DFT results

When Ti3PtSi4 (space group Pm) is calculated with HISS, the DOS within ~0.4 eV of EF is 0.381 states/eV per atom.

We ran PBEsol+SOC on Fe substituting for Au in AuAl (space group Pnma) (25% Fe) and found that its DOS within ~0.4 eV of EF is 0.450 states/eV per atom, its total magnetic moment per cell is 1.454 μ_B, its max. atomic spin moment ms is 1.690 μ_B and its largest magnitude of the atomic orbital moment μL is 0.062 μ_B.

When Ta replacing Ti (site 2 of 2) in hexagonal Ti4SnC2P (space group P-6m2) (substitution level 1/16) is calculated with HSE06, the DOS within ~0.4 eV of EF is 0.248 states/eV per atom.

When Sb replacing Ti in hexagonal Ti2AlN (space group P6_3/mmc) (substitution level 1/16) is calculated with optB86b-vdW, the DOS within ~0.4 eV of EF is 0.461 states/eV per atom.

We ran HSE06 on monoclinic CaRuBi2O8 (space group P2/m) and found that its DOS within ~0.4 eV of EF is 0.139 states/eV per atom.

When hexagonal Y3RhPd2Ga3 (space group P-62m) is calculated with rVV10, the DOS within ~0.4 eV of EF is 0.687 states/eV per atom.

We ran r2SCAN on rhombohedral Sc4Pt2NiZn (space group R-3m) and found that its DOS within ~0.4 eV of EF is 0.620 states/eV per atom.

When orthorhombic Hf2Zn3Ga (space group Pmm2) is calculated with PBEsol, the DOS within ~0.4 eV of EF is 0.446 states/eV per atom.

When Ga replacing Al (site 1 of 3) in orthorhombic Y2Au3Al4Sn (space group C222) (substitution level 1/12) is calculated with HSE06, the DOS within ~0.4 eV of EF is 0.255 states/eV per atom.

We ran HSE06 on Cd replacing Ti (7-fold site) in tetragonal Ti5Se4 (space group I4/m) (substitution level 1/15) and found that its DOS within ~0.4 eV of EF is 0.513 states/eV per atom.

We ran HSE06 on TiNbGaC (space group P-6m2) and found that its DOS within ~0.4 eV of EF is 0.237 states/eV per atom, its G_Hill is 124.4 GPa, its VRH-averaged elastic modulus E is 303.5 GPa, its elastic constant C11 is 350.4 GPa, its elastic constant C12 is 104.6 GPa and its elastic constant C13 is 103.8 GPa.

When Sn replacing Si in orthorhombic HfWSi (space group Pnma) (substitution level 1/8) is calculated with r2SCAN, the DOS within ~0.4 eV of EF is 0.378 states/eV per atom.

When the neutral Ag vacancy (next to 4 Ag and 8 Au) in monoclinic Au7Ag5 (space group C2/m) (36 atoms/cell) is calculated with r2SCAN, the DOS within ~0.4 eV of EF is 0.252 states/eV per atom.

We ran rVV10 on NbMo3S4Se4 (space group P-6m2) and found that its DOS within ~0.4 eV of EF is 0.238 states/eV per atom, its G_Hill is 29.89 GPa, its VRH-averaged elastic modulus E is 75.41 GPa, its elastic constant C11 is 169.6 GPa, its elastic constant C12 is 50.79 GPa and its elastic constant C13 is 13.66 GPa.

When a neutral Al vacancy (next to 4 Ag, 6 Al and 2 Cu) in Ag3Cu2Al5 (space group Cm) (30-atom cell) is calculated with r2SCAN, the DOS within ~0.4 eV of EF is 0.228 states/eV per atom.

We ran rVV10 on Hf replacing Zr in trigonal ZrTi2N3 (space group P-3m1) (substitution level 1/8) and found that its DOS within ~0.4 eV of EF is 0.402 states/eV per atom.

We ran vdW-DF-cx on Ni replacing Rh (next to 4 Mg, 6 Rh and 4 Ti) in tetragonal MgTi2Rh3 (space group P4/mmm) (substitution level 1/12) and found that its DOS within ~0.4 eV of EF is 0.834 states/eV per atom.

When Mo replacing Ti (3-fold site) in rhombohedral Hf4Ti4C5 (space group R3m) (dopant: Mo, 25%) is calculated with AM05, the DOS within ~0.4 eV of EF is 0.371 states/eV per atom.

When a neutral Pt-on-Zr antisite in MgZr2Pt2 (space group P4/mbm) (30-atom cell) is calculated with HSE06, the DOS within ~0.4 eV of EF is 0.517 states/eV per atom.

We ran HSE12 on the neutral Ga vacancy in tetragonal ZrIn2Ga (space group P4/mmm) (32 atoms/cell) and found that its DOS within ~0.4 eV of EF is 0.343 states/eV per atom.

We ran r2SCAN+rVV10 on Sn replacing Ge in hexagonal Y5Ge3 (space group P6_3/mcm) (substitution level 1/12) and found that its DOS within ~0.4 eV of EF is 0.529 states/eV per atom.

When a neutral In vacancy (4-fold site) in RhIn2S4 (space group Imma) (28-atom cell) is calculated with HISS, the DOS within ~0.4 eV of EF is 0.121 states/eV per atom.

When monoclinic RuCuAl6 (space group P2/m) is calculated with N12, the DOS within ~0.4 eV of EF is 0.416 states/eV per atom.

When a neutral interstitial C atom in tetragonal RuCu2Al3 (space group P4/mmm) (24 atoms/cell) is calculated with WC, the DOS within ~0.4 eV of EF is 0.238 states/eV per atom.

When tetragonal Ca2Pd2Cu4P5 (space group I4/mmm) is calculated with PBEsol, the DOS within ~0.4 eV of EF is 0.290 states/eV per atom.

We ran r2SCAN on a neutral Co antisite on the Fe site in tetragonal FeCo2Pt (space group P4/mmm) (32 atoms/cell) and found that its DOS within ~0.4 eV of EF is 0.710 states/eV per atom, its degree of spin polarisation around EF is -66.68 %, its total magnetic moment per cell is 56.76 μ_B and its max. atomic spin moment ms is 3.188 μ_B.

When Hf substituting for Ta in TaNbRu6 (space group I4/mmm) (1 in 4) is calculated with r2SCAN, the DOS within ~0.4 eV of EF is 1.099 states/eV per atom.

We ran r2SCAN on Te replacing Ge in orthorhombic GeCu2O4 (space group Fddd) (substitution level 1/4) (remark: not the ground state) and found that its DOS within ~0.4 eV of EF is 0.089 states/eV per atom, its degree of spin polarisation around EF is -33.46 %, its total magnetic moment per cell is 8 μ_B and its max. atomic spin moment ms is 0.688 μ_B.

When Rh replacing Pt (site 3 of 3) in tetragonal Pt3Al (space group P4/mbm) (substitution level 1/24) is calculated with HSE06, the DOS within ~0.4 eV of EF is 0.421 states/eV per atom.

When hexagonal CrPdAs (space group P-62m) is calculated with r2SCAN+SOC, the DOS within ~0.4 eV of EF is 0.244 states/eV per atom, the max. atomic spin moment ms is 3.340 μ_B and the largest magnitude of the atomic orbital moment μL is 0.013 μ_B.

We ran HSEsol on Ni2Zr3Ge4 (space group C2/m) and found that its DOS within ~0.4 eV of EF is 0.355 states/eV per atom.

We ran r2SCAN+rVV10 on Ge2SbSe3 (space group P-1) and found that its DOS within ~0.4 eV of EF is 0.217 states/eV per atom.